Ti3S2Se3Te (P3m1); r²SCAN+rVV10 (remark: without LO-TO splitting); maximum zone-center phonon frequency (no LO-TO splitting): 357 cm-1
Hf2Ti2O (P-3m1, no. 164), at the lattice parameters of Hf2Zr2O; DFT-PBEsol (remark: without LO-TO splitting); maximum zone-center phonon frequency (no LO-TO splitting): 379 cm-1
Cd2PdCuP2 (P-6m2, no. 187); MACE-MPA-0 (machine-learned potential) (remark: without LO-TO splitting); maximum zone-center phonon frequency (no LO-TO splitting): 263 cm-1
MnCdSe2 (R-3m), on the lattice of MnHgSe2; MACE-MPA-0 (machine-learned potential) (remark: without LO-TO splitting); maximum zone-center phonon frequency (no LO-TO splitting): 259 cm-1